Simulation summary

compound	symmetry	case	method	remark	energy of formation [eV/atom]	observed
tetragonal YC2	I4/mmm	-	PET-OMat-S (machine-learned potential)	-	-0.29	formation enthalpy = -105 kJ/mol (298 K, solid-state galvanic cell)
Ca2MgBeSb2H2	P3m1	3 + 3 superlattice	r2SCAN	-	-0.63	-
Zr4MnFe3	P4/mmm	-	MACE-MPA-0 (machine-learned potential)	-	-0.16	-
Cd3Zn3Se2Te4	Pm, monoclinic	-	PBEsol	-	-0.43	-
Co4ZrTiSi4	P4/mmm, tetragonal	1/1 superlattice	PBEsol	-	-0.79	-
BaSrCaSnO	Pmmm, orthorhombic	1/1 superlattice	LDA	doubtful: it includes the strain energy of another functional's geometry	-1.74	-
Cd2SiGeN4	P2221, orthorhombic	2/2 superlattice	PET-OMAD-S (machine-learned potential)	-	-0.39	-
Ag2SnP2	P-3m1	-	PBEsol	-	0.11	-
MgZr2In	P4/mmm, tetragonal	-	PET-OMAD-S (machine-learned potential)	-	-0.22	-
V4Cr	R-3m	-	r2SCAN	-	0.02	-
In2Ga2AsPSb2	P2, monoclinic	2/2 superlattice	r2SCAN	-	-0.27	-
CoPdNi2	R-3m, rhombohedral	-	BEEF-vdW	-	0.06	-
Pd3CuIn	C2/c, monoclinic	-	r2SCAN	-	-0.37	-
FeCo2Zn	Fm-3m, cubic	-	PBEsol	-	-0.04	-
CVMo	P3m1, trigonal	3/3 superlattice	r2SCAN	-	-0.35	-
VAg2	C2/m, monoclinic	-	MS-B86bl	doubtful: it includes the strain energy of another functional's geometry	0.36	-
In4SbAs2P	Cm, monoclinic	1/1 superlattice	r2SCAN	-	-0.31	-
Zn4Ga2MgAl	C2/m, monoclinic	1/1 superlattice	r2SCAN	-	0.04	-
CrB-type YGe	-	-	PET-MAD-S 1.6 (machine-learned potential)	-	-0.99	-
Cs4Cd4P2BiSb	P4mm	1 + 1 superlattice	OFR2	doubtful: it includes the strain energy of another functional's geometry	-0.39	-
Sr2La2LiCuS2Te4	Amm2, orthorhombic	1/1 superlattice	PBEsol	-	-1.51	-
L10 VIr	P4/mmm, tetragonal	-	PBEsol	-	-0.49	-
CaMg2S3	P-3m1	-	PET-OMat-S+D3(BJ) (machine-learned potential)	-	-1.83	-
Ba3Sr3Sn2O2	R-3m	1 + 1 superlattice	r2SCAN	-	-1.66	-